Computed values

Cd₂HgS₃ in Imm2 was studied in PBEsol, where its volume equals 25 Å³ per atom.

Within PET-OMat-S (machine-learned potential), TiPtRu2 in P4/mmm is found to have a lowest optical phonon at the zone centre (negative if imaginary) of 108.5 cm⁻¹.

CdSe in R3m (-3% uniaxial strain along [1-100]) was studied in Stillinger-Weber (force field), where its energy relative to the unstrained cell equals 6.493 meV/atom and its uniaxial stress, positive in tension equals -2.492 GPa.

ilmenite-type zinc metagermanate was studied in rigid-ion Morse (force field), where its volume equals 10 Å³ per atom.

AgAl2B6 in P6/mmm was studied in rSCAN, where its volume equals 9 Å³ per atom.

Zr₃TiV₂C₆ in P3m1 (at the lattice parameters of Ta₃TiV₂C₆) was studied in optPBE-vdW, where its calculated band gap equals 0.0 eV.

Within r2SCAN, Cd₄SeTe₃ in P3m1 is found to have a lowest optical phonon at the zone centre (negative if imaginary) of 24.02 cm⁻¹, a mean lattice thermal conductivity at 300 K of 4.292 W/(m K), a lattice thermal conductivity across the c axis at 300 K of 4.396 W/(m K), a lattice thermal conductivity along the c axis at 300 K of 4.082 W/(m K) and a mean lattice thermal conductivity at 300 K with a single isotope of each element of 4.342 W/(m K).

Within r2SCAN, Ba₂Cu in I4/mmm (at the lattice parameters of Ba₂Ag) is found to have a mean distance to the nearest neighbour of 3.471 Å and a mean distance from the Cu site to its 8 nearest neighbours of 3.471 Å.